DFT results

formula  space group  theory  DOS near E_F (about ±0.2 eV) [states/eV per atom]
tetragonal Pd5Au2Te  I4/mmm, #139  TASK  0.573